Sr2LiCuP2 (Pmm2), 2 + 2 superlattice by r2SCAN meta-GGA -> heat of formation -1.0 eV/atom
K2InGaS4 (P1, No. 1), 2 + 2 superlattice by r2SCAN meta-GGA (remark: doubtful: the cells may differ in a second way, such as a distortion that only some of them made, so their differences needn't come from the stated change) -> hole effective mass mh* harmonically averaged over directions 1.214 m0
TiSnO4 (Pca21, No. 29), 2 + 2 superlattice by r2SCAN meta-GGA -> avg. distance from Sn to its 6 NNs 2.069 Å
CsRbCaMgSb2 (Pmm2, No. 25), 1 + 1 superlattice by HSE06 hybrid DFT -> hole effective mass mh* harmonically averaged over directions 0.764 m0
Li2SiS3 (Cc, No. 9) by DFT (PBEsol) -> effective mass of electrons 0.48 m0
In2Se2TeS (Cm), 1 + 1 superlattice by DFT (PBEsol) -> heat of formation -0.3 eV/atom
WCo4Cu (F-43m, No. 216) by EAM (force field) -> K0 179 GPa
NbCoGe (Pnma, No. 62) by optB86b-vdW (remark: doubtful: it includes the strain energy of another functional's geometry) -> heat of formation -0.5 eV/atom
GdCu2 (Imma) by HSE06 hybrid DFT -> heat of formation -0.2 eV/atom
In2Au4BiSb (Amm2), 2 + 2 superlattice by HSE06 hybrid DFT -> mean density of states in a window of roughly ±0.4 eV centred on EF 0.325 states/eV per atom
LiYCu2P2 (P-3m1, No. 164) by HSE06 hybrid DFT -> calculated electronic band gap 0.0 eV
YCo2Si (Cmcm, No. 63) by SevenNet-0 (machine-learned potential) -> V/N 16 A^3/atom
NaSbSe2 (R-3m, No. 166) by LAK (remark: doubtful: it includes the strain energy of another functional's geometry) -> heat of formation -0.6 eV/atom
YCu3AsP (P-3m1, No. 164), 2 + 2 superlattice by SCAN -> mean density of states in a window of roughly ±0.4 eV centred on EF 0.098 states/eV per atom
In2TeSe (R3m) by DFT (PBEsol) -> V/N 27 A^3/atom
SrCaIr2O6 (C2/m, No. 12), 2 + 2 superlattice by vdW-DF-cx (remark: doubtful: it includes the strain energy of another functional's geometry) -> heat of formation -2.0 eV/atom
LaAuIn3 (I4mm) by DFT-LDA (remark: doubtful: it includes the strain energy of another functional's geometry) -> heat of formation -0.5 eV/atom
Zn3Co (I4/mmm, No. 139) by PBEsol+DMFT -> largest long-lived d-shell local moment in the paramagnetic state 0.378 Bohr magnetons, maximum equal-time d-shell moment 1.329 Bohr magnetons, m*/m_band 1.611
BaMgCoGa2 (P4/mmm, No. 123) by WC (remark: doubtful: it includes the strain energy of another functional's geometry) -> heat of formation -0.3 eV/atom
LiLa2AuO2TeS (Pmm2, No. 25), 1 + 1 superlattice by MACE-MPA-0+D3(BJ) (machine-learned potential) -> G_Hill 31.66 GPa, VRH-averaged elastic modulus E 82.04 GPa, max. Γ phonon freq. (computed cell) 443.1 cm⁻¹, Poisson's ratio from the Hill-averaged bulk and shear moduli 0.296, longitudinal sound velocity vl (polycrystalline) 3.865 km s⁻¹, speed of sound (shear waves, polycrystal) 2.081 km s⁻¹
OsMnSn4 (I422) by PBEsol+DMFT -> largest long-lived d-shell local moment in the paramagnetic state 2.785 Bohr magnetons, maximum equal-time d-shell moment 3.087 Bohr magnetons
TiS (P-6m2) by GFN1-xTB (tight binding) -> mean density of states in a window of roughly ±0.4 eV centred on EF 2.779 states/eV per atom
MgCu2SnS4 (P-42m, No. 111) by DFT (PBEsol) -> V/N 20 A^3/atom
BaPbTi2O6 (P4mm), 1 + 1 superlattice by r2SCAN meta-GGA -> V/N 13 A^3/atom
Ni3Bi (Pm-3m, No. 221) by RPA@PBEsol (remark: doubtful: it includes the strain energy of another functional's geometry) -> heat of formation 0.1 eV/atom
YbPtSb (F-43m, No. 216) by DFT (PBEsol) -> mean density of states in a window of roughly ±0.4 eV centred on EF 5.403 states/eV per atom, G_Hill 38.17 GPa, VRH-averaged elastic modulus E 101.2 GPa, single-crystal elastic constant C11 152.1 GPa, single-crystal elastic constant C12 69.52 GPa, single-crystal elastic constant C44 36.23 GPa
ZrGeO4 (Cmmm) by TASK -> effective mass of electrons 0.43 m0
CoNiCuAl3 (Pmma, No. 51), 2 + 2 superlattice by DFT (PBEsol) -> mean density of states in a window of roughly ±0.4 eV centred on EF 0.406 states/eV per atom, spin polarization near EF 0.69 %, highest spin moment of any atom 0.148 Bohr magnetons
TiAlRu (Pmmm, No. 47), 1 + 1 superlattice by WC -> calculated electronic band gap 0.0 eV
MgCdAt4 (I-4, No. 82), 1 + 1 superlattice by DSH -> calculated electronic band gap 3.8 eV
V6MoFe (Pm-3, No. 200) by DFT (PBEsol) -> heat of formation -0.1 eV/atom
In2As2TeSSe4 (P3m1), 2 + 2 superlattice by rev-vdW-DF2 (remark: doubtful: the gap is so narrow that the bands may be crossed or inverted) -> calculated electronic band gap 0.1 eV